Crystal & Space group & Case & Functional & Remark & Result \\
\hline
Cd2MgSTe2 & Imm2 & - & PET-OMat-S (machine-learned potential) & - & volume per atom 31.7 A^3/atom \\
Mg3S2Se & P3m1 & - & PW91 & - & calculated bandgap 2.66 eV \\
GeSiO4 & Cmmm & - & GGA-PBE & - & volume per atom 8.9 A^3/atom \\
MgCu2SiSe4 & Pmn21 & - & r²SCAN & - & effective mass of electrons 0.17 m_e \\
InAg & C2/m & +3% biaxial strain in the (001) plane & DFT-LDA & - & volume per atom 20.1 A^3/atom \\
ordered In0.75Ga0.25Se0.5S0.5 & P3m1 & -1% biaxial strain in the (0001) plane & PBE+D3(BJ) & - & effective mass of electrons 0.12 m_e \\
NbBiAs2I2 & Imm2 & - & GGA-PBE & doubtful: the average over energy may be far from the value at the Fermi level itself, and can even change the other way & average DOS within approximately ±0.4 eV of the Fermi level 0.305 states/eV per atom \\
Ta3ZrSi4 & Pm & - & RPBE & - & average DOS within approximately ±0.2 eV of the Fermi level 0.532 states/eV per atom \\